We ran HSE06 on Ge5Si3 in R3m (+1.2% uniaxial strain along [11-20]) and found that its minimum optical phonon frequency ω_min at the Γ point (imaginary modes negative) is 62.91 cm-1. When BeOsGe in I4mm is calculated with PBEsol, the c33 is 472.0 GPa, the c44 is 186.3 GPa, the VRH Poisson's ratio is 0.206, the isotropic aggregate V_P is 6.056 km s⁻¹, the transverse acoustic velocity v_T in polycrystalline form is 3.686 km s⁻¹ and the Debye characteristic temperature from elastic data is 528.9 K.